At the r2SCAN level, CrN (P6₃/mmc) shows a Cr-projected ⟨ω_ph⟩ of 291 cm-1 and a N-projected ⟨ω_ph⟩ of 555 cm-1.